First-principles data

* Mg$_3$Y$_2$Hf (P4/mmm): MACE-MPA-0 (machine-learned potential) formation energy from the elements 0.03 eV/atom
* LuSc$_3$Zn$_2$In$_2$ (I4mm): r2SCAN volumetric mass density 6.661 g/cm^3, average nearest-neighbor distance 2.943 Å, a-axis length 4.877 Å, lattice constant c 14.05 Å, average distance from Sc to its 13 nearest neighbors 3.153 Å, average distance from Lu to its 13 nearest neighbors 3.178 Å
* Tl4BiSb3 (I4/mmm), on the lattice of In4BiSb3: HSE06+D3(BJ) softest optical mode frequency at q = 0 (negative if unstable) -75.94 cm⁻¹
* SrAl$_2$GaGe (Imm2): PBEsol B$_0$ 57 GPa